First-principles data

AgSbBr4 [P2/m], neutral O interstitial, 24-atom cell by PBE+D3(BJ) => largest shift of a host atom 1.351 Å
CdI2-type HfS<sub>2</sub>, nanosheet, 5 layers by LDA => hole mass (harmonic mean over directions) 3.869 m_e
galena (PbS) [Fm-3m], (110) surface, 8.5 Å film by GGA-PBEsol => calculated smallest direct gap 1.291 eV [measured: bulk PbS (rocksalt, Fm-3m): smallest direct gap 0.41 eV (300 K)]
Be4SeS3 [P-43m] by GGA-PBE => formation energy -0.99 eV per atom
rock salt ZrN [Fm-3m], (001)-oriented surface, 13.7 Å film by LDA (remark: doubtful: it includes the strain energy of another functional's geometry) => surface energy 1.81 J/m²
Ta<sub>2</sub>NbCN<sub>2</sub> [Amm2] by MACE-MPA-0 (machine-learned potential) => formation energy -0.74 eV per atom
CoCu [P-6m2] by EAM (force field) => shear modulus (Hill average) 60.97 GPa, Young's modulus (Hill average) 159.9 GPa, elastic constant C11 236.2 GPa, elastic constant C12 120.5 GPa, elastic constant C13 71.93 GPa, elastic constant C33 267.9 GPa
Ti3CN2 [C2/m], (100) surface, 4.5 Å film by r²SCAN => surface energy 3.67 J/m²
delafossite CuInO2 [R-3m], Hg substituting for In, 1 in 7 by PBE+D3 (remark: doubtful: it includes the strain energy of another functional's geometry) => substitution energy 3.14 eV
ScBC [P6<sub>3</sub>/mmc], (11-20)-oriented surface, 4.4 Å film by LDA => work function 3.62 eV
In2Te5, sheet by HSE06@PBE => ionization potential 5.31 eV
Nb<sub>2</sub>C, (10-10) slab, about 8 Å thick, with W for the outermost Nb by GGA-PBE => work function 4.06 eV
HfNbCN [R3m] by AM05 => density of states within about 0.4 eV of the Fermi level 0.326 states/eV per atom
GaAl3N3P [P3m1], neutral Al-on-Ga antisite, 32-atom cell, from the pure elements by r²SCAN (remark: doubtful: it includes the strain energy of another functional's geometry) => formation energy -1.83 eV
CoAl<sub>6</sub> [Immm], (010)-oriented surface, 7.5 Å film by r²SCAN => density of states within about 0.2 eV of the Fermi level 0.474 states/eV per atom
NbMoN<sub>2</sub> [P3m1] by GGA-PBE => density of states within about 0.4 eV of the Fermi level 0.335 states/eV per atom
YNbC2 [R-3m] by GGA-PBEsol => density of states within about 0.4 eV of the Fermi level 0.198 states/eV per atom
Ge<sub>3</sub>Si<sub>3</sub>N<sub>8</sub> [C2], substitutional O on the N site (site 2 of 4), 1 in 16 by LAK => net spin moment of the cell 1 μB, largest spin moment on one atom 0.376 μB
chalcopyrite MgSiN<sub>2</sub>, (110)-oriented surface, 8.2 Å film by GGA-PBE => surface energy 2.02 J/m²
NbPt<sub>2</sub>Al<sub>3</sub> [Pmc2<sub>1</sub>] by GGA-PBE => density of states within about 0.4 eV of the Fermi level 0.460 states/eV per atom, shear modulus (Hill average) 37.45 GPa, Young's modulus (Hill average) 104.2 GPa, Poisson's ratio (Hill average) 0.391, longitudinal speed of sound in a polycrystal 4.586 km/s, transverse speed of sound in a polycrystal 1.939 km/s
α-NaAlO<sub>2</sub> [R-3m], substitutional Ga on the Al site, 1 in 16 by HSEsol => calculated widest gap near the Fermi level 6.530 eV, calculated gap between filled and empty levels 6.530 eV
spinel Sn<sub>3</sub>N<sub>4</sub> [Fd-3m], neutral vacant Sn site (6-fold site), 28-atom cell, Sn-rich by SevenNet-0 (machine-learned potential) => formation energy 7.31 eV
SbVSe4 [P2/m], sheet, 2 layers by PBE+D3(BJ) => mean distance to the nearest neighbour 2.517 Å, height between the outermost atoms 8.817 Å, mean spacing of the layers 5.690 Å
HfSiO<sub>4</sub> [F-43m], substitutional Ga on the Si site, 1 in 4 by GGA-PBE => net spin moment of the cell 1 μB, largest spin moment on one atom 0.101 μB
Ta<sub>2</sub>O<sub>5</sub> [Cmmm], substitutional N on the O site (site 3 of 3), 1 in 20 by GGA-PBE => substitution energy 4.64 eV
NbWSe<sub>4</sub> [P-3m1], substitutional Cr on the W site, 1 in 6 by TPSS => density of states within about 0.4 eV of the Fermi level 0.408 states/eV per atom
Ga<sub>3</sub>AlSb<sub>4</sub> [Pmm2], neutral vacant Al site, 32-atom cell, from the pure elements by GGA-PBE (remark: doubtful: it includes the strain energy of another functional's geometry) => formation energy 1.56 eV
bcc Fe [Im-3m] by GGA-PBEsol => density of states within about 0.2 eV of the Fermi level 0.963 states/eV per atom, mean Fermi velocity 3.990 10⁵ m/s, spin polarisation near the Fermi level 46.97 %, largest spin moment on one atom 2.223 μB [measured: ordered moment 2.18 μB (for Fe, net of 3d and 4s parts, neutron diffraction)]
Si<sub>7</sub>Ge [R3], substitutional P on the Ge site, 1 in 4 by LDA => density of states within about 0.4 eV of the Fermi level 0.178 states/eV per atom
CuAu-I ordered InGaAs2 [P-4m2] by GGA-PBEsol => volume 25.4 Å³ per atom
MnNi2Cl6 [C2/m] by rev-vdW-DF2 => formation energy -0.89 eV per atom
Sn<sub>4</sub>S<sub>7</sub>Se [R3m], substitutional Ga on the Sn site (next to 6 S), 1 in 8 by PBE+D3(BJ) (remark: doubtful) => net spin moment of the cell 0.360 μB, largest spin moment on one atom 0.036 μB